Q: What does DD-RSH-CAM with spin-orbit coupling give for beta-NaFeO2-type lithium selenoindate?
A: The theoretical excess of the least direct gap over the band gap by DD-RSH-CAM is 0.00 eV.

Task: estimate the DD-RSH-CAM with spin-orbit coupling result for Sr2AgAsTe (space group P63/mmc).
Answer: theoretical excess of the least direct gap over the band gap by DD-RSH-CAM 0.00 eV

Task: estimate the DD-RSH-CAM with spin-orbit coupling result for BeZn2Si3As6 (space group Fdd2).
Answer: theoretical excess of the least direct gap over the band gap by DD-RSH-CAM 0.00 eV

Q: What does DD-RSH-CAM with spin-orbit coupling give for barium zirconium oxide (BaZrO3) (space group Imma)?
A: The theoretical excess of the least direct gap over the band gap by DD-RSH-CAM is 0.00 eV.

Task: estimate the DD-RSH-CAM with spin-orbit coupling result for Rb6Mg5Br2Cl14 (space group I4mm).
Answer: theoretical excess of the least direct gap over the band gap by DD-RSH-CAM 0.60 eV